With r2SCAN+rVV10, we obtain for a slab of hexagonal wurtzite GaN(0001) in contact on both sides with the Ti-terminated surface of short-circuited TiB<sub>2</sub>(0001) electrodes (8 cation planes thick, AlB2-type TiB2 strained to fit the film, abrupt single-domain model, at the interface that the polarization points toward) (remark: not checked against measurements; the electrode is strained by up to 5.2%; the film reconstructed here) an areal density of contacts from the film's N to the electrode's Ti of 34.2 per nm², a shortest length of contacts from the film's N to the electrode's Ti of 2.30 Å, a mean length of contacts from the film's N to the electrode's Ti of 2.31 Å, an areal density of contacts from the film's Ga to the electrode's Ti of 34.2 per nm², a shortest length of contacts from the film's Ga to the electrode's Ti of 3.00 Å and a mean length of contacts from the film's Ga to the electrode's Ti of 3.01 Å.
With r2SCAN+rVV10, we obtain for a shorted capacitor of wurtzite Al0.67Sc0.33N (0001) between Ti-ended TiN(111) electrodes (12 cation planes thick, ordered alloy with zigzag chains of the rarer cation, rock-salt TiN strained to fit the film, abrupt single-domain model, at the interface that the polarization points away from) (remark: not checked against measurements; the electrode is strained by up to 5.6%) an areal density of contacts from the film's N to the electrode's Ti of 25.3 per nm², a shortest length of contacts from the film's N to the electrode's Ti of 2.22 Å, a mean length of contacts from the film's N to the electrode's Ti of 2.31 Å, an areal density of contacts from the film's Al to the electrode's Ti of 14.5 per nm², a shortest length of contacts from the film's Al to the electrode's Ti of 2.63 Å and a mean length of contacts from the film's Al to the electrode's Ti of 2.86 Å.